First-principles data

Within r²SCAN with spin-orbit coupling, monoclinic ordered BeGa0.5Al2.5SiN5 in P2_1 is found to have a spin splitting at the conduction edge in r2SCAN of 0.000 meV, a linear coefficient of the conduction edge's spin splitting in r2SCAN of 0.00 eV Å, a share of Rashba's pattern in the conduction edge's spins in r2SCAN of 0.00 % and a valley splitting of the valence edge in r2SCAN of 0.000 meV.